Calculated properties

[r2SCAN+U] Sr3Ti5O12 [No. 230]: atomic volume = 13 Å3/atom
[HSE06 hybrid DFT] La6UO12 [No. 148]: calculated E_g = 4.0 eV
[r2SCAN meta-GGA] LuTiO3F [No. 14], spin-unpolarized: calculated smallest direct band-gap energy E_g,dir = 3.67 eV
[r2SCAN meta-GGA] LuNi4As2 [P42/mnm]: atomic volume = 14 Å3/atom
[r2SCAN, from the optical spectrum] La2YC6 [C2/m]: free-carrier plasma energy = 5.75 eV
[r2SCAN meta-GGA] Rb6AlSb3 [No. 11]: formation energy per atom = -0.6 eV atom⁻¹
[r2SCAN meta-GGA] Ca2Ge7O16 [No. 117]: calculated smallest direct band-gap energy E_g,dir = 3.89 eV; vs measured: optical gap = 5.5 eV (powder, diffuse reflectance)
[HSE06 hybrid DFT] strontium thiogallate (SrGa2S4) [No. 66]: calculated smallest direct band-gap energy E_g,dir = 3.94 eV, calculated band gap with SOC = 3.86 eV; vs measured: SrGa2S4 (orthorhombic, Fddd): band gap = 4.4 eV
[r2SCAN meta-GGA] AgMg2InS4(110) surface [No. 31]: surface formation energy = 0.5 J/m²
[r2SCAN+rVV10] SrRhBi2 [Immm]: formation energy per atom = -0.6 eV atom⁻¹
[r2SCAN+rVV10] holmium aluminate (HoAlO3) [No. 62]: ρ_calc = 7.97 g cm⁻³, E_compound − E_competing phases = -21 meV/atom
[derived from AMSET without the carriers' screening of phonons (r2SCAN's bands fitted to HSE06's, with spin-orbit coupling), and from the phonons' Boltzmann equation (r2SCAN+rVV10)] Mg5Te4S [I-4m2]: maximum n-type thermoelectric figure of merit at 900 K (κ_L scaled from 300 K) = 0.104
[r2SCAN meta-GGA] Sc2NbN3(01-12) surface [No. 164]: E_vac − E_F = 2.5 eV
[r2SCAN meta-GGA] TaSn2 [Fddd]: ρ_calc = 10.36 g cm⁻³, E_compound − E_competing phases = 47 meV/atom, cohesive energy per atom = 4.82 eV atom⁻¹, density of states at the Fermi energy = 0.51 per eV per atom
[r2SCAN meta-GGA] Rb3Li2Sn9 [No. 71]: calculated E_g = 0.0 eV
[r2SCAN meta-GGA] CdTi2O5 [No. 63]: static dielectric constant = 10
[Boltzmann equation in the hybrid HSE06] YCuSeS [No. 156]: wave-like tunneling fraction of κ_L at 300 K from the Boltzmann transport equation with HSE06 = 4.93 %, highest-to-lowest directional ratio of lattice thermal conductivity κ_l at 300 K obtained by solving the BTE with HSE06 = 1.41, HSE06 Boltzmann-transport lattice thermal conductivity κ_l along the poorest-conducting direction at 300 K = 2.23 W/(m K), mean ratio of phonon linewidth to phonon frequency at 300 K from the Boltzmann equation with HSE06 force constants = 4.65 %, HSE06 lattice thermal conductivity κ_lat at 300 K, averaged over x, y and z = 2.84 W/(m K)
[HSE06 hybrid DFT] Ba3Y2O6 [No. 139]: calculated smallest direct band-gap energy E_g,dir = 3.99 eV, calculated band gap with SOC = 3.99 eV
[r2SCAN+rVV10] Sr5Sn2As6 [Pbam], (100) surface: ionization potential (IP) = 3.0 eV
[r2SCAN meta-GGA] TaNb4C4 [No. 12]: formation energy per atom = -0.7 eV atom⁻¹
[r2SCAN+DMFT at 600 K with a fixed double counting] Mn4Fe3Al [No. 71]: visible light transmittance of a 10 nm metal film (DMFT) = 20 %, band gap in the paramagnetic state (DMFT optics) = 0.0 eV, conductivity spectral weight from 0 to 0.5 eV in DMFT, normalised to its band-theory value = 61 %, DMFT-calculated linear absorption coefficient for 5000 nm light = 29.5 per μm, R(5000 nm) from DMFT = 84 %, solar-weighted absorptance of a smooth, flat surface from dynamical mean-field theory = 33.6 %
[DFT (PBEsol)] wurtzite cadmium sulfide [No. 186], temperature: 300: phonon thermal conductivity κ_ph in the best heat-conducting direction at 300 K (Boltzmann transport, PBEsol functional) = 13.40 W/(m K), average κ_L at 300 K without isotope scattering (PBEsol, phonon BTE) = 13.15 W/(m K), four-phonon scattering fraction for heat-carrying phonons at 300 K (BTE, PBEsol) = 37.8 %, thermal-conductivity-weighted median phonon mean free path Λ_50 at 300 K (Boltzmann transport, PBEsol) = 136.9 nm, κ_lat (a axis, 300 K, PBEsol BTE) = 12.22 W/(m K), lattice thermal conductivity along the b axis at 300 K from the Boltzmann transport equation with PBEsol = 12.22 W/(m K); vs measured: thermal conductivity = 14 W/(m K) (greenockite, in the basal plane)
[r2SCAN meta-GGA] Zr3Fe2Si3 [No. 63]: bulk modulus B = 147 GPa
[r2SCAN meta-GGA] La3CoZn(20-1) surface [No. 12], spin-unpolarized: E_vac − E_F = 2.6 eV